Simulation summary

- brownmillerite-type Ca<sub>2</sub>MnFeO<sub>5</sub>, transition: Néel: r2SCAN+U fit to orders mean-field Néel temperature T_N from energy mapping 592 K, Weiss constant from a fit to ordered spin states -549 K, spin-wave bandwidth from exchange constants fitted to magnetic orderings 76 meV, magnon velocity v<sub>m</sub> by energy-mapping analysis 24.0 km/s
- rhombohedral Ba<sub>3</sub>Ir<sub>2</sub>O<sub>9</sub> [R-3m, #166], transition: Néel: r2SCAN fit to orders, mean field mean-field Néel temperature T_N from energy mapping 426 K
- orthorhombic RbFeBrCl<sub>2</sub> [Ibam, #72], transition: Néel: r2SCAN fit to orders mean-field Néel temperature T_N from energy mapping 325 K, Weiss constant from a fit to ordered spin states -397 K, spin-wave bandwidth from exchange constants fitted to magnetic orderings 43 meV, magnon velocity v<sub>m</sub> by energy-mapping analysis 20.7 km/s
- W3Mo2Se6Cl6 [P31m], transition: Néel: r2SCAN+rVV10 fit to orders, mean field mean-field Néel temperature T_N from energy mapping 1363 K
- MgTiMo2O6 [Imm2], transition: Néel: r2SCAN+U fit to orders, mean field mean-field Néel temperature T_N from energy mapping 119 K
- Ruddlesden–Popper Sr<sub>2</sub>FeO<sub>3</sub>F, transition: Néel: r2SCAN+U fit to orders mean-field Néel temperature T_N from energy mapping 806 K, Weiss constant from a fit to ordered spin states -895 K, spin-wave bandwidth from exchange constants fitted to magnetic orderings 84 meV, magnon velocity v<sub>m</sub> by energy-mapping analysis 34.5 km/s
- orthorhombic Ba<sub>2</sub>Mn<sub>2</sub>O<sub>5</sub> [Cmcm, #63], transition: Néel: r2SCAN+U fit to orders, mean field mean-field Néel temperature T_N from energy mapping 828 K
- orthorhombic NaFe<sub>2</sub>OF<sub>5</sub> [Imm2, #44], transition: Néel: r2SCAN+U fit to orders, mean field mean-field Néel temperature T_N from energy mapping 929 K
- monoclinic NiFeO(AsO<sub>4</sub>) [C2/c, #15], transition: Néel: r2SCAN+U fit to orders mean-field Néel temperature T_N from energy mapping 324 K, Weiss constant from a fit to ordered spin states -312 K, spin-wave bandwidth from exchange constants fitted to magnetic orderings 45 meV, magnon velocity v<sub>m</sub> by energy-mapping analysis 15.3 km/s
- KMn4AsSe3 [Amm2], transition: Néel: r2SCAN fit to orders mean-field Néel temperature T_N from energy mapping 1505 K, Weiss constant from a fit to ordered spin states -2555 K, spin-wave bandwidth from exchange constants fitted to magnetic orderings 168 meV, magnon velocity v<sub>m</sub> by energy-mapping analysis 47.9 km/s
- CuMnSeI [I212121], transition: Néel: r2SCAN fit to orders mean-field Néel temperature T_N from energy mapping 312 K, Weiss constant from a fit to ordered spin states -312 K, spin-wave bandwidth from exchange constants fitted to magnetic orderings 32 meV, magnon velocity v<sub>m</sub> by energy-mapping analysis 14.2 km/s
- tetragonal CsFeO<sub>2</sub> [P4<sub>1</sub>2<sub>1</sub>2, #92], transition: Néel: r2SCAN+U fit to orders, mean field mean-field Néel temperature T_N from energy mapping 1392 K
- orthorhombic Li<sub>2</sub>CrCl<sub>2</sub>F<sub>2</sub> [Fdd2, #43], transition: Néel: r2SCAN+U fit to orders, mean field mean-field Néel temperature T_N from energy mapping 39 K
- rhombohedral Ca<sub>4</sub>NiO<sub>5</sub> [R-3m, #166], transition: Néel: r2SCAN+U fit to orders mean-field Néel temperature T_N from energy mapping 54 K, Weiss constant from a fit to ordered spin states 49 K, spin-wave bandwidth from exchange constants fitted to magnetic orderings 20 meV, magnon velocity v<sub>m</sub> by energy-mapping analysis 1.0 km/s
- monoclinic Rb<sub>2</sub>Fe<sub>4</sub>Se<sub>3</sub>S<sub>3</sub> [Pm, #6], transition: Néel: r2SCAN+rVV10 fit to orders, mean field mean-field Néel temperature T_N from energy mapping 1967 K
- orthorhombic CsCoO<sub>2</sub> [P2<sub>1</sub>2<sub>1</sub>2<sub>1</sub>, #19], transition: Néel: r2SCAN+rVV10 fit to orders, mean field mean-field Néel temperature T_N from energy mapping 1102 K